First-principles data

crystal; symmetry; system; method; remark; result
Cs2PdSe2; Immm; -; Hartree-Fock; -; calculated band-gap energy 7.86 eV
SrZnO2; P3121; -; vdW-DF-cx; -; "C13 79.59 GPa; C33 137.4 GPa; C44 28.03 GPa; Hill-averaged Poisson ratio 0.389; polycrystalline longitudinal sound velocity 5.266 km/s; transverse sound velocity v_t of the polycrystalline aggregate 2.247 km/s"
PbSnSSe; P2/m; +1.6% (010) biaxial strain; SOGGA; -; lowest Γ-point phonon frequency excluding acoustic modes (imaginary reported as negative) -65.81 1/cm
BeCdZn2S4; R3m; +3% biaxial (0001) strain at constant perpendicular cell length; PBEsol; -; "E_strain 16.80 meV per atom; mean biaxial stress (tension positive) 4.394 GPa"
TiPdGe; P-62m; -; MS1; -; near-Fermi-level density of states (DOS, window half-width ≈ 0.2 eV) 0.487 states/eV per atom
chalcopyrite ZnSnAs2; -; +1% biaxial (001) strain at constant perpendicular cell length; LDA; without LO-TO splitting; highest optical phonon frequency at Γ 243 1/cm
CsBrF2; P6_3/mmc; -; PBE0-1/3+SOC; -; "calculated direct gap E_g,dir 6.391 eV; C11 16.83 GPa; C12 9.33 GPa; C13 9.90 GPa; C33 17.47 GPa; C44 -0.25 GPa"
In2Ga3P3Te3; Pmm2; -; MACE-MPA-0 (machine-learned potential); -; V/N 27.5 A^3/atom
Li2Ga2Se3Te; C2; -; PBEsol; -; V/N 24.4 A^3/atom
TaNbCu3Ti3; P4mm; -; r2SCAN; without LO-TO splitting; highest optical phonon frequency at Γ 289 1/cm
Ba3Sc2WO9; P-3m1; -; r2SCAN; without LO-TO splitting; highest optical phonon frequency at Γ 816 1/cm
Cd3ZnS3Te; Pm; -; DD-r2SCANH; -; calculated band-gap energy 2.19 eV
chalcopyrite LiAlTe2; -; -; LDA; -; highest zone-center phonon frequency of the computed cell 354.7 1/cm
Ni3Ag3O4; R-3m; -; r2SCAN; -; net spin moment 0.49 Bohr magnetons per atom
Ge3Ga3Sb3Se2S; P31m; -; r2SCAN+D3(BJ)-ATM; doubtful; static k value 11.9
CaCuGe; P-6m2; -; r2SCAN; -; "density 4.980 g cm⁻³; ⟨d_NN⟩ 2.685 Å; cell length a 4.302 Å; c lattice constant 3.666 Å; average distance from the Ca site to its 12 nearest neighbors 3.087 Å"